First-principles data

Q: What does RPBE give for the point defect Si_i in palladium monosilicide (PdSi) (#62) (remark: the same calculation in r2SCAN missed its lab check on diffusion in compounds; its lowest form is Si on Pd's site plus Pd interstitial)?
A: The activation energy for migration along [010] is 0.72 eV, the activation energy Q for diffusion ∥ b, defect formation energy plus migration barrier, stoichiometric compound at 300 °C is 2.93 eV, the migration barrier along the b axis relative to the lowest metastable state on the path is 0.15 eV, the activation energy for migration along [001] is 0.72 eV, the activation enthalpy for diffusion parallel to c, ΔH_f + ΔH_m, at stoichiometry and 300 °C is 2.93 eV and the diffusion barrier along [001] with the lowest metastable state along the pathway as the energy zero is 0.15 eV.

Q: What does DFT-PBEsol give for zirconium-on-aluminum-site plus aluminum monovacancy pair in zirconium trialuminide (Al3Zr) (#221) (remark: the same calculation in r2SCAN missed its lab check on diffusion in compounds)?
A: The activation barrier for hopping is 0.93 eV and the diffusion activation energy Q, E_f + E_m, stoichiometric composition at 300 °C is 2.55 eV.

Q: What does RPBE give for the homoepitaxial Ru adatom on hcp Ru(10-10) (in a larger cell of 165 sites, ideal cut, lowest-energy termination) (remark: the same calculation in r2SCAN missed its lab check; may include the magnetism of the slab's underside; uses lower magnetic states in which it wasn't relaxed)?
A: The migration barrier parallel to [010] is 0.48 eV and the E_m⊥, migration barrier perpendicular to the [010] direction is 1.05 eV.

Task: estimate the DFT-PBEsol result for diffusion of the Al vacancy along the coincidence interface of NiAl(110) with Si-terminated 3C-SiC(111) (lattices matched 10:14 by surface cells, in-plane rotation 10.9°, SiC lattice strained to fit by 1.4% and -0.6%) (remark: the same calculation in r2SCAN missed its lab check; an idealized interface).
Answer: E_m along [001] 1.87 eV, E_m along [1-10] 1.65 eV, minimum migration barrier over directions, relative to the bulk value -0.26 eV and migration barrier in the easiest direction minus the bulk's, plus the segregation energy -0.68 eV

Task: estimate the RPBE result for diffusion of the Mo self-interstitial along the coincidence interface of tetragonal MoSi2(110) with Ti(0001) (CSL-type match of 4:9 surface cells, in-plane rotation 0.1°, Ti strain 2.8% and 2.5%) (remark: the same calculation in r2SCAN missed its lab check; an idealized interface; metastable, as the host can rebuild around the defect).
Answer: E_m along [-111] 0.69 eV, migration barrier in the plane, perpendicular to [-111] 0.69 eV, minimum migration barrier over directions, relative to the bulk value -0.57 eV and migration barrier in the easiest direction minus the bulk's, plus the segregation energy -5.61 eV

Q: What does DFT-r2SCAN give for diffusion of the interstitial O in bulk CsCl-type RuAl (remark: not checked against measurements)?
A: The barrier to migration is 1.60 eV.

Task: estimate the DFT-PBEsol result for the Ir adatom on Ir/Si-terminated MnP-type IrSi(010) (ideal cut) (remark: the same calculation in r2SCAN missed its lab check on pure metals' adatoms; the perfect crystal would probably distort at 0 K; a lower path may exist; this ideal face wouldn't be stable in equilibrium; the crystal distorts easily, so it may depend on the cell).
Answer: E_m⊥, migration barrier perpendicular to the [100] direction 2.51 eV

Q: What does DFT-r2SCAN give for the Ni adatom on Al/Ni-terminated D513 Ni2Al3(11-20) (unreconstructed surface) (remark: this method missed its lab check on pure metals' adatoms; uses lower magnetic states in which it wasn't relaxed; this ideal face wouldn't be stable in equilibrium)?
A: The migration barrier parallel to [001] is 2.31 eV, the diffusion activation energy Q = E_f + E_m along [001], stoichiometric crystal at 300 °C is 2.61 eV, the energy barrier for migration parallel to [001] from the lowest metastable minimum on the path is 0.12 eV, the E_m⊥, migration barrier perpendicular to the [001] direction is 2.45 eV and the diffusion activation energy normal to [001], including the defect formation energy, for the stoichiometric crystal at 300 °C is 2.75 eV.

Task: estimate the DFT-r2SCAN result for diffusion of the Al self-interstitial along the coincidence interface of Al3Sc(111) with Ti(0001) (matched at 1:4 surface cells, rotated by 0°, Ti strained by -1.6% and -1.6%) (remark: this method missed its lab check; an idealized interface; metastable, as the host can rebuild around the defect).
Answer: E_m along [10-1] 0.12 eV, E_m along [-12-1] 0.12 eV, minimum migration barrier over directions, relative to the bulk value 0.05 eV and migration barrier in the easiest direction minus the bulk's, plus the segregation energy -0.71 eV

Q: What does RPBE give for the Al vacancy on Al/Ti-terminated Cmmm Al2Ti(010) (unreconstructed, most stable termination, a < b) (remark: the same calculation in r2SCAN missed its lab check on pure metals' adatoms)?
A: The migration barrier parallel to [100] is 2.20 eV, the diffusion activation energy Q = E_f + E_m along [100], stoichiometric crystal at 300 °C is 3.63 eV, the E_m⊥, migration barrier perpendicular to the [100] direction is 2.23 eV and the diffusion activation energy normal to [100], including the defect formation energy, for the stoichiometric crystal at 300 °C is 3.66 eV.

Q: What does RPBE give for diffusion of the Ti self-interstitial along the coherent interface of C54 TiSi2(001) with O-terminated α-quartz SiO2(0001) (interface built from 1 and 1 surface cells respectively, rotated 0.1° relative to each other, SiO2 strain components -2.9% and -3.4%, shortest cell edge a and longest c) (remark: the same calculation in r2SCAN missed its lab check; an idealized interface; metastable, as the host can rebuild around the defect; a path might leave an antisite behind; not relaxed in its magnetic state; may depend on the cell's width)?
A: The E_m along [110] is 1.36 eV, the migration barrier in the plane, perpendicular to [110] is 1.36 eV, the minimum migration barrier over directions, relative to the bulk value is 0.41 eV and the migration barrier in the easiest direction minus the bulk's, plus the segregation energy is -2.37 eV.

Task: estimate the DFT-PBEsol result for diffusion of the Ge interstitial or interstitialcy in bulk diamond-cubic Si (charge 0) (remark: not checked against measurements).
Answer: barrier to migration 0.51 eV